Simulation summary

TiTaW₃ in No. 42; mBEEF; near-Fermi-level density of states (DOS, window half-width ≈ 0.2 eV) 0.840 states/eV per atom
Sr₃N₂ in No. 12, uniaxial strain ε = +3% along [100]; HSE06; computed minimum direct band gap 1.476 eV